First-principles data

NbReSi (P-62m), (10-10) surface, 17.9 Å film / r²SCAN / work function: 4.5 eV
rhombohedral Sb, (0001) slab, 7.4-Å-thick slab / PBEsol (remark: doubtful: the k-mesh, or the interpolation on it, may be too coarse) / work function: 4.4 eV [observed: Sb (rhombohedral, R-3m): work function = 4.6 eV]
Zr2CN (C2/m, no. 12), (010) slab, 4.9-Å-thick slab / RPBE / work function: 2.5 eV
Fe2TeSe (R-3m), (11-20) surface, 7.3 Å film / PBEsol (remark: doubtful) / work function: 4.6 eV
CuZn (R-3m, no. 166), (11-20) slab, 5.3-Å-thick slab / PBEsol / work function: 4.4 eV
rocksalt NiH, (001) slab, 7.4-Å-thick slab / BLYP / work function: 4.1 eV
Pb2SSe (R-3m), (11-20) surface, 6.5 Å film / PBE / work function: 4.3 eV
TiSi2, (001) film, about 7 Å thick, with Al for the outermost Si / PBE+rVV10L / work function: 4.5 eV
Mg2Ag, (001) film, about 10 Å thick / PBEsol / work function: 3.4 eV
CoNiSi (Pnma, no. 62), (010) slab, 5.5-Å-thick slab / PBE / work function: 4.8 eV
bcc Mo, (001) slab, 11.0-Å-thick slab / PBE / work function: 3.9 eV [observed: work function = 4.4 eV (single crystal, (001) face)]
Ta2Si (I4/mcm, no. 140), (101) slab, 9.8-Å-thick slab / PBE / work function: 4.0 eV